Simulation summary

Ge:Ga ([Ga] = 10^19.9 cm⁻³) grown at 850 °C / VASP (PBEsol) (remark: an upper limit) / log10 of the compensating charge density in cm⁻³: 12
NaCuSe (space group P4/nmm), (001) surface plane / DFT-PBE / γ_surf: 0.19 J/m^2